Simulation summary

crystal	space group	system	theory	Curie-Weiss temperature from HSE06 energy mapping [K]
MgV2O5	#63	transition: Néel	HSE06 fit to orders	-25